Calculated properties

Q: What does LAK on r2SCAN geometries give for an O atom (bonded to 4 In; to 4 In and 1 Zn without the defect; 2.88 Å from the defect) at interstitial H (charge +1; as a hydroxyl; nearest metals Zn at 2.6 Å, Ga at 2.6 Å, Zn at 2.7 Å, In at 2.8 Å and In at 3.2 Å) in InGaZnO4 quenched into the amorphous state at 3 K ps⁻¹ (remark: such values missed their lab check; a learned potential made the glass; includes a lasting rearrangement of the glass; the sign means little, as η is near 1)?
A: The quadrupole coupling C_Q of ¹⁷O is 1.55 MHz.